Simulation summary

tetragonal CuHg₂GaSe₄ (I4̄)
functional: the study of doping limits (r²SCAN+rVV10, against HSE06's band edges)
depth of the n-type pinning level below the bottom of the conduction band: -0.25 eV
lowest Fermi level attainable by p-type doping, referenced to the VBM: 0.11 eV
higher of the two doping limits, each measured into the gap from its band edge: 0.11 eV